Simulation summary

Cu2Al2SeS3 [C2]; r2SCAN; r2SCAN gap without SOC 2.02 eV
CaLaSbTe [R3m]; r²SCAN+rVV10 shifted to the HSE06 gap; refractive index perpendicular to the c axis at 589 nm 3.72; refractive index n_c at 589 nm 3.64
tetragonal Sc3Ru4Ga [P4/mmm]; r2SCAN; V/N 15.6 A^3/atom
TbPtGa [Pnma]; r2SCAN; Re(ε) at 633 nm -2.7; imaginary part of the dielectric function at 633 nm 13